- diamond cubic Si in Fd-3m, Ge on Si's site next to Zn on Si's site, charge +1, spin 3/2, about C3v symmetry, nucleus: Si with 4 Si at 2.36 Å, 5.95 Å from the atom with the most spin, mean of 6 alike: HSE06 (remark: the ground state is unsure; probably depends on the cell's size; sensitive to the k-mesh) N↑ − N↓ in the atom's Voronoi cell 0.033 electrons, l = 0 projected spin population in the atom's PAW sphere 0.001 electrons, l = 1 component of the spin population in the atom's PAW sphere 0.015 electrons, d-projected spin magnetization within the atom's PAW sphere 0.001 electrons